When the (100) surface plane of InP (#216) (stepped cleavage, 20.7 Å slab model with lateral cell dimensions of 5.91 × 5.91 Å) is calculated with r2SCAN (remark: the clean faces are a reconstruction, which may need heat to form; may depend on the slab's thickness; may be a surface state), the ionization energy from the highest occupied level is 5.06 eV. We ran r2SCAN on the (101̄0) surface plane of BeO (#186) (B4 structure, 18.7-Å-thick slab, structure optimized in the 1×1 lateral cell, atomic layers 1.56 Å apart at the cleavage plane, top and bottom each ending in Be and O) (remark: may be a surface state) and found that its ionization energy from the highest occupied level is 7.44 eV. When the (100) surface plane of SiC (#216) (19.6 Å slab exposing Si on one surface and C on the other, cut between planes 1.09 Å apart, 4.35 × 4.35 Å reconstructed surface mesh) is calculated with r2SCAN (remark: may depend on the slab's thickness; may be a surface state), the ionisation energy (IE) on the silicon-terminated side is 5.59 eV and the ionisation energy (IE) on the carbon-terminated side is 5.70 eV. When the (111) surface plane of AlP (#216) (slab model cut with steps, 19.0 Å thick, lateral cell dimensions 7.74 by 7.74 Å, included angle 60°) is calculated with r2SCAN (remark: may depend on the slab's thickness; may be a surface state), the ionization potential, lower of its 2 distinct values is 4.68 eV and the IP (maximum of 2 distinct values) is 4.98 eV.